Calculated properties

We ran DFT-r2SCAN on an O atom (bonded to 3 Ga; 2.81 Å from the defect) at an O vacancy with one H 3.0 Å away (charge -1; as H on metal; the missing O was bonded to 3 Ga; the metals nearest to the vacant site are Ga at 1.0 Å, Ga at 1.8 Å, Ga at 2.5 Å, Ga at 3.0 Å and Ga at 3.2 Å) in amorphous form of Ga₂O₃ (remark: not checked against measurements; a learned potential made the glass; metals trap two of the electrons; includes a lasting rearrangement of the glass; without the cell's charged background, about 0.2 eV higher per unit of positive charge; with the core hole its sign may differ) and found that its initial-state O 1s binding-energy shift (relative to its element's mean in the defect-free film) is 0.05 eV and its initial-state O 1s binding-energy shift (relative to the same atom without the defect) is -0.41 eV.

When an O atom (bonded to 2 Ga; to 2 Ga and 1 Zn without the defect; 3.59 Å from the defect) at an O vacancy (charge 0; the missing O was bonded to 2 Ga and 1 Zn; nearest metals Ga at 1.4 Å, Ga at 1.6 Å, Zn at 2.3 Å, Ga at 2.8 Å and Ga at 3.2 Å) in Ga-Zn-O in the amorphous phase (Ga:Zn at. ratio 5:1) is calculated with DFT-r2SCAN (remark: not checked against measurements; a learned potential made the glass; with the core hole its sign may differ), the initial-state O 1s binding-energy shift (relative to its element's mean in the defect-free film) is -0.57 eV and the initial-state O 1s binding-energy shift (relative to the same atom without the defect) is -0.06 eV.

When an O atom (bonded to 4 In and 1 Zn; 3.10 Å from the defect) at an O vacancy (charge 0; the missing O was bonded to 4 In; nearest metals In at 1.9 Å, In at 2.2 Å, In at 2.3 Å, In at 2.7 Å and In at 3.9 Å) in a-In–Ga–Zn–O with cation ratio In:Ga:Zn = 4:1:1 is calculated with DFT-r2SCAN (remark: not checked against measurements; a learned potential made the glass; with the core hole its sign may differ), the initial-state O 1s binding-energy shift (relative to its element's mean in the defect-free film) is 0.19 eV and the initial-state O 1s binding-energy shift (relative to the same atom without the defect) is -0.05 eV.

When an O atom (bonded to 2 In and 2 Zn; 3.00 Å from the defect) at interstitial H (charge -1; as H on metal; nearest metals Zn at 1.7 Å, Zn at 1.8 Å, In at 2.9 Å, Zn at 3.0 Å and Zn at 3.2 Å) in In-Zn-O in the amorphous phase (In:Zn at. ratio 1:2) is calculated with DFT-r2SCAN (remark: not checked against measurements; a learned potential made the glass; usually not the lowest form at this charge; without the cell's charged background, about 0.2 eV higher per unit of positive charge; with the core hole its sign may differ), the initial-state O 1s binding-energy shift (relative to its element's mean in the defect-free film) is -0.49 eV and the initial-state O 1s binding-energy shift (relative to the same atom without the defect) is -0.26 eV.